Simulation summary

Q: What does PBE give for Ta3SbO10 (Pmm2)?
A: The average electron effective mass is 0.60 mₑ.

Q: What does PET-MAD-S 1.6 (machine-learned potential) give for copper indium aluminum oxide (Cu2InAlO4) (C2/m, #12) (+0.8% [010] uniaxial strain)?
A: The mean atomic volume is 12 Å3/atom.